{"compound": "low-density amorphous structure of InGaZnO4 at 4.75 grams per cubic centimetre", "system": "O atom (bonded to 1 Ga and 2 Zn; 3.61 Å from the defect) at interstitial H (charge -1; as a hydroxyl; nearest metals Zn at 2.5 Å, In at 2.6 Å, Zn at 2.6 Å, In at 3.0 Å and Zn at 3.0 Å)", "method": "r²SCAN", "remark": "not checked against measurements; a learned potential made the glass; it may ionize in a larger cell; metals trap two of the electrons, and in HSE06 such forms are almost never as stable as charge +1; without the cell's charged background, about 0.2 eV higher per unit of positive charge; with the core hole its sign may differ", "initial-state O 1s core-level binding energy shift relative to the O average in the defect-free film [eV]": 0.04, "initial-state O 1s core-level binding energy shift relative to the same atom in the defect-free structure [eV]": 0.17}
{"compound": "the reaction Rh(EtCp)(cod)(g) + 15 O2(g) → Rh(s) + 15 CO2(g) + 21/2 H2(g)", "system": "cod: 1,5-cyclooctadiene", "method": "CCSD(T) with measured sublimation enthalpies", "enthalpy change of the reaction at 298 K [eV]": -62.88}
{"compound": "gaseous SnMeF2", "system": "name: difluoro(methyl)tin", "method": "ωB97M-V//ωB97X-D3(BJ)", "weight of Sn-centered 5p orbitals in the vertical-ionization hole orbital [%]": 34, "weight of Sn-centered 5s orbitals in the vertical-ionization hole orbital [%]": 26, "weight of C-centered 2p orbitals in the vertical-ionization hole orbital [%]": 18, "weight of F-centered 2p orbitals in the vertical-ionization hole orbital [%]": 13, "proportion of the orbital vacated on vertical ionisation lying outside the occupied shells of the free atoms [%]": 5, "r.m.s. radius of the orbital that loses an electron on vertical ionisation [angstrom]": 1.8}
{"compound": "zinc blende GaAs", "space_group": "No. 216", "system": "H–H defect pair (H_i–H_i), in its lowest form at each charge", "method": "r²SCAN", "V_rel (q = 0) [Å^3]": 6.2, "biaxial strain coefficient of the defect formation energy ((001) plane, tensile positive), lowest value over all orientations, charge state 0 [meV/%]": -39, "upper bound over defect orientations of the formation energy change per unit tensile biaxial strain in the (001) plane, defect charge 0 [meV/%]": -29, "strain derivative of the defect formation energy for uniaxial stress along [110] (tensile strain positive), charge state 0, minimum over defect orientations [meV/%]": -19, "strain sensitivity of the defect formation energy under [110] uniaxial tensile stress, signed maximum over orientations (q = 0) [meV/%]": -14}
{"compound": "clean (0001) facet of Ru", "system": "reaction Ru(dmbd)(CO)3 → C9H9O3Ru* + H* (by C-H scission; Ru(dmbd)(CO)3 = tricarbonyl(2,3-dimethylbutadiene)ruthenium) at a full inhibitor layer of butylphosphonic acid (bound by BuPO3H2 → PC4H10O3* + ½ H2; 5.7 per nm²), less one molecule per cell,, 1.57 nm² cell, gas at 10 Pa", "method": "transition-state theory on optB88-vdW//r2SCAN+rVV10", "remark": "not checked against measurements; from a constrained structure, not a true saddle; the reference layer relaxed to a lower form; with estimated vibrations", "log10(k/s⁻¹) from the adsorbed state at 250 °C": -26.3}
{"compound": "bare TiN(100)", "system": "C atom (bonded to H and 2 C; one of 2 alike) of intact adsorbed CoCp(CO)2, coverage 0.86 per nm²", "method": "RPBE ΔSCF on r2SCAN+rVV10 geometries", "remark": "its lab check passed, but had no case like this; partly dissociated, with a bond stretched by over 18%", "C 1s core-level binding energy (CLBE, Fermi-level reference, aligned to one measured peak) [eV]": 283.90}
{"compound": "monoclinic (P21/c) Hf0.5Zr0.5O2 with Mn on 3.12% of the cation sites and compensating vacancies on 1.56% of the O sites", "system": "stress-free, one quasi-random Zr16Hf15MnO63 cell", "method": "r2SCAN+rVV10", "average Bader charge per Mn atom [e]": 1.51, "average Bader charge per Hf atom [e]": 2.72, "average Bader charge per Zr atom [e]": 2.68, "average Bader charge per O atom [e]": -1.35}
{"compound": "reaction Ir(MeCp)(cod)* → Ir(cod)* + (MeCp)* on Ir(211)", "system": "cod: 1,5-cyclooctadiene", "method": "rev-vdW-DF2", "remark": "this method missed its lab check", "activation barrier relative to the adsorbed reactant [eV]": 0.29, "transition-state energy referenced to the vapour-phase reactant [eV]": -4.08}